Simulation summary

[r²SCAN] Y2In3N5 (space group P31m): calculated density = 6.26 g/cc, formation energy ΔE_cp relative to the most competing phases = 83 meV per atom, cohesion energy = 4.70 eV/atom, DOS(E_F) = 0.02 per eV per atom
[r²SCAN] GaHf3N5 (space group No. 12) (remark: the magnetic order is undecided): magnetic moment per atom = 0.02 μB/atom